* ScAl₃N₄ (R3m): DFT (PBEsol) shear modulus (Hill average) 59.86 GPa, Young's modulus (Hill average) 161.8 GPa, elastic constant C11 324.8 GPa, elastic constant C12 120.5 GPa, elastic constant C13 89.18 GPa
* Rh5Sn3 (Cmmm): PET-MAD-S 1.6 (machine-learned potential) shear modulus (Hill average) 63.38 GPa, Young's modulus (Hill average) 168.2 GPa, Poisson's ratio (Hill average) 0.327, longitudinal speed of sound in a polycrystal 4.667 km/s, transverse speed of sound in a polycrystal 2.367 km/s, elastic Debye temperature 313.6 K
* MnGe₄S₅ (I4), lattice fixed to that of MnGe₄Se₅: PET-OMat-S (machine-learned potential) shear modulus (Hill average) 9.58 GPa, Young's modulus (Hill average) 23.30 GPa, elastic constant C11 33.08 GPa, elastic constant C12 0.17 GPa, elastic constant C13 2.08 GPa, elastic constant C33 51.39 GPa
* Hf5In2N3 (R-3m): PET-OMat-S (machine-learned potential) shear modulus (Hill average) 88.43 GPa, Young's modulus (Hill average) 222.6 GPa, elastic constant C11 279.6 GPa, elastic constant C12 90.45 GPa, elastic constant C13 103.8 GPa, elastic constant C33 230.7 GPa
* PbCdSn2Te4 (I4/mmm): SevenNet-0 (machine-learned potential) shear modulus (Hill average) 18.80 GPa, Young's modulus (Hill average) 48.68 GPa, elastic constant C11 92.11 GPa, elastic constant C12 13.12 GPa, elastic constant C13 13.38 GPa, elastic constant C33 91.82 GPa
* FePtPdNi₅ (P4/mmm): EAM (force field) shear modulus (Hill average) 49.14 GPa, Young's modulus (Hill average) 134.2 GPa, elastic constant C11 228.7 GPa, elastic constant C12 132.7 GPa, elastic constant C13 157.4 GPa, elastic constant C33 165.6 GPa
* ZrTi₂W (P4/mmm): PET-MAD-S 1.6 (machine-learned potential) shear modulus (Hill average) 20.77 GPa, Young's modulus (Hill average) 58.59 GPa, elastic constant C11 146.2 GPa, elastic constant C12 103.2 GPa, elastic constant C13 96.73 GPa, elastic constant C33 114.7 GPa
* Sc4HfTaCo6 (I4/mmm): SevenNet-0 (machine-learned potential) shear modulus (Hill average) 26.34 GPa, Young's modulus (Hill average) 74.04 GPa, elastic constant C11 177.3 GPa, elastic constant C12 109.5 GPa, elastic constant C13 110.1 GPa, elastic constant C33 159.8 GPa
* krypton (Fm3̄m): r2SCAN+D3(BJ) shear modulus (Hill average) 1.90 GPa, Young's modulus (Hill average) 4.74 GPa, elastic constant C11 4.64 GPa, elastic constant C12 2.40 GPa, elastic constant C44 2.70 GPa
* Ba2CaS3 (P-3m1): DFT (PBEsol) shear modulus (Hill average) 28.59 GPa, Young's modulus (Hill average) 72.11 GPa, elastic constant C11 83.05 GPa, elastic constant C12 29.13 GPa, elastic constant C13 36.61 GPa
* Na2TiF6 (P-31m): DFT (PBEsol) shear modulus (Hill average) 25.16 GPa, Young's modulus (Hill average) 64.14 GPa, elastic constant C11 73.63 GPa, elastic constant C12 27.48 GPa, elastic constant C13 36.58 GPa
* Y₃Rh₂Pt (P4/mmm), lattice fixed to that of Sc₃Rh₂Pt: DFT (PBEsol) shear modulus (Hill average) 42.79 GPa, Young's modulus (Hill average) 121.1 GPa, elastic constant C11 285.6 GPa, elastic constant C12 210.1 GPa, elastic constant C13 229.4 GPa, elastic constant C33 240.4 GPa
* Co₆Al₂BC (R3̄m): PET-OMat-S (machine-learned potential) shear modulus (Hill average) 117.6 GPa, Young's modulus (Hill average) 297.8 GPa, elastic constant C11 360.7 GPa, elastic constant C12 124.3 GPa, elastic constant C13 153.5 GPa, elastic constant C33 328.5 GPa
* TaWIrCo₅ (Amm2): PET-OMat-S (machine-learned potential) shear modulus (Hill average) 130.3 GPa, Young's modulus (Hill average) 333.6 GPa, Poisson's ratio (Hill average) 0.280, longitudinal speed of sound in a polycrystal 5.466 km/s, transverse speed of sound in a polycrystal 3.020 km/s, elastic Debye temperature 433.1 K
* Cs₂N₃I (P4/mbm), lattice fixed to that of Cs₂N₃Br: SevenNet-0 (machine-learned potential) shear modulus (Hill average) 8.12 GPa, Young's modulus (Hill average) 20.50 GPa, elastic constant C11 26.63 GPa, elastic constant C12 9.03 GPa, elastic constant C13 8.97 GPa, elastic constant C33 22.15 GPa
* Cd₂RhAl₃ (R3̄m), at a pressure of 10 GPa: PET-OMat-S (machine-learned potential) shear modulus (Hill average) 52.22 GPa, Young's modulus (Hill average) 139.1 GPa, elastic constant C11 186.5 GPa, elastic constant C12 94.03 GPa, elastic constant C13 110.7 GPa, elastic constant C33 257.3 GPa